First-principles data

Au3CuBa4 in Pmm2 was studied in r²SCAN, where its shear modulus equals 12.6 GPa, its Young's modulus equals 33.2 GPa, its Poisson ratio equals 0.31, its density equals 7.45 g/cm³, its hydrostatic bulk modulus equals 28.6 GPa and its universal anisotropy index equals 0.31.

Dy(IO3)3·2H2O in P-1 was studied in r2SCAN+rVV10, where its shear modulus equals 20.9 GPa, its Young's modulus equals 52.0 GPa, its Poisson ratio equals 0.24, its density equals 5.16 g/cm³, its hydrostatic bulk modulus equals 31.0 GPa and its universal anisotropy index equals 1.1.

CrIn2Se4 in Imma was studied in r2SCAN+rVV10, where its shear modulus equals 16.0 GPa, its Young's modulus equals 44.1 GPa, its Poisson ratio equals 0.38, its density equals 5.68 g/cm³, its hydrostatic bulk modulus equals 61.7 GPa and its universal anisotropy index equals 2.5.

PdGeSe4 in P2/m was studied in r2SCAN+rVV10, where its shear modulus equals 21.6 GPa, its Young's modulus equals 54.1 GPa, its Poisson ratio equals 0.25, its density equals 6.07 g/cm³, its hydrostatic bulk modulus equals 24.4 GPa and its universal anisotropy index equals 6.0.

Within r²SCAN, Cu4La3P4O2 in I4/mmm is found to have a shear modulus of 49.8 GPa, a Young's modulus of 127 GPa, a Poisson ratio of 0.28, a density of 6.25 g/cm³, a hydrostatic bulk modulus of 95.3 GPa and a universal anisotropy index of 0.29.

InAgF4 in P2_1/c was studied in r²SCAN, where its shear modulus equals 18.3 GPa, its Young's modulus equals 49.1 GPa, its Poisson ratio equals 0.34, its density equals 5.65 g/cm³, its hydrostatic bulk modulus equals 44.0 GPa and its universal anisotropy index equals 2.5.

La2NiPd in P21/m was studied in r²SCAN, where its shear modulus equals 14.1 GPa, its Young's modulus equals 39.4 GPa, its Poisson ratio equals 0.40, its density equals 7.60 g/cm³, its hydrostatic bulk modulus equals 64.5 GPa and its universal anisotropy index equals 1.3.

Within r²SCAN, Ni4ScAs2 in P4_2/mnm is found to have a shear modulus of 65.0 GPa, a Young's modulus of 173 GPa, a Poisson ratio of 0.33, a density of 7.75 g/cm³, a hydrostatic bulk modulus of 169 GPa and a universal anisotropy index of 0.20.